First-principles data

In2Ga2P3As(11-20) slab [R3m], 4.1 Å film by DFT-PBE => ionisation energy 5.44 eV
Au2In3Sn [R3m] by DFT-PBEsol => lattice parameter along the a axis 4.625 Å, length of lattice vector c 22.78 Å
gallium antimonide(1 1 0) slab, 8.8 Å film by PBE+D3(BJ) (remark: doubtful: it includes the strain energy of another functional's geometry) => surface energy 0.65 J/m2
AlGaNP [Pmn2_1] by DFT-PBEsol => mass per unit volume 3.883 g/cm^3, mean nearest-neighbour (NN) spacing 2.024 Å, lattice parameter along the a axis 3.472 Å, length of lattice vector b 6.169 Å, length of lattice vector c 5.657 Å, ⟨d_NN⟩ for Ga 2.014 Å